First-principles data

[HSE06-D3(BJ)//r2SCAN+rVV10] Si(110), with one F on each top Si atom, etch step (*Si)SiF3 + *Si-F → *Si-*Si + SiF4(g) (SiF4 leaving, with a neighbour's F; once the site has reacted with 2 F2), 1.25 nm² cell (remark: its k-points omit Γ, so the gap may be too wide; may include the relief of strain in an etched pit): theoretical E_LUMO − E_HOMO of the reacted thin slab (surface states counted, any gas product removed) = 2.33 eV, highest occupied energy level of the slab relative to vacuum after the reaction step and removal of any gaseous product = -7.32 eV, E_LUMO − E_vac of the slab (after the step, any gaseous product desorbed) = -5.00 eV
[r2SCAN+rVV10] a-SiO2 with 4.1 surface OH sites per nm², etch step (*O)2SiF2 + NH3(g) → (*O)SiF2(NH2) + *OH (NH3 breaking the Si-O back bond; once the site has reacted with 1 HF), fourfold-coordinated Si, initially 1.57/1.58 Å from its F neighbors and 1.59/1.61 Å from its O neighbors, 1.59 Å bond dissociates, 1.45 nm² simulation cell (remark: one patch of a glass that a learned potential made; one site of one small amorphous model; other bonds change too; the surface is metastable, as it has a lower form): theoretical thin-slab band gap including surface states with the products adsorbed = 6.39 eV